At the r²SCAN level, Al2 As2 Ga1 In1 Sb2 (Pm) (-0.75% biaxial strain in the (010) plane) shows an energy relative to the unstrained cell of 1.210 meV/atom and a mean in-plane stress, positive in tension of -0.949 GPa.
According to PBEsol, delafossite AgAlO2 (R-3m) (+1% biaxial strain in the (0001) plane, other dimensions held) has an energy relative to the unstrained cell of 2.262 meV/atom and a mean in-plane stress, positive in tension of 3.727 GPa.
At the HSE06 level, Cu1 Ge3 Ni1 O8 (Cm) (-2.25% biaxial strain in the (100) plane) (remark: doubtful: two programs disagree under PBEsol) shows an energy relative to the unstrained cell of 15.26 meV/atom.
According to PBEsol, Co1 Pd3 (P4/mmm) (+1% biaxial strain in the (001) plane) (remark: doubtful) has an energy relative to the unstrained cell of 1.621 meV/atom.
At the PBEsol level, Ag10 In1 Sn1 (C2/m) (+3% biaxial strain in the (001) plane) (remark: doubtful) shows an energy relative to the unstrained cell of 4.143 meV/atom.
At the MEAM (force field) level, manganese (Mn) (R-3m) (+2% biaxial strain in the (0001) plane) shows an energy relative to the unstrained cell of 6.400 meV/atom and a mean in-plane stress, positive in tension of 3.916 GPa.
According to SevenNet-l3i5+D3(BJ) (machine-learned potential), Ga2 S1 Se1 (R3m) (+1% uniaxial strain along [1-100], other dimensions held) has an energy relative to the unstrained cell of 0.648 meV/atom and a uniaxial stress, positive in tension of 0.895 GPa.
At the PBEsol level, zinc indium selenide (ZnIn2Se4) (P-42m) (-1% biaxial strain in the (001) plane) shows an energy relative to the unstrained cell of 0.850 meV/atom and a mean in-plane stress, positive in tension of -0.522 GPa.
According to PBEsol+D3(BJ), GaAl2P3 (I-4m2) (-1% biaxial strain in the (001) plane) has an energy relative to the unstrained cell of 1.685 meV/atom and a mean in-plane stress, positive in tension of -1.348 GPa.
According to r²SCAN, W3SiGe5 (C2) (+5.4% shear strain between [001] and [010]) has an energy relative to the unstrained cell of 14.73 meV/atom and a shear stress of 5.930 GPa.
At the rev-vdW-DF2 level, α-cristobalite germanium dioxide (-1% biaxial strain in the (100) plane) shows an energy relative to the unstrained cell of 0.556 meV/atom and a mean in-plane stress, positive in tension of -0.699 GPa.
According to SevenNet-l3i5 (machine-learned potential), Hf1 K2 O6 Te1 (Fm-3m) (+1.2% uniaxial strain along [001]) has an energy relative to the unstrained cell of 1.769 meV/atom and a uniaxial stress, positive in tension of 3.499 GPa.